Compound; Space group; Case; Functional; Mean density of states in a window of roughly ±0.2 eV centred on EF [states/eV per atom]; ⟨vF⟩ [10⁵ m/s]; Strain energy per atom [meV per atom]; σ (uniaxial, tension positive) [GPa]
CaMgAgY; F-43m; +3.6% [110] uniaxial strain; DFT-HSE06; 0.646; 5.391; 6.227; 2.116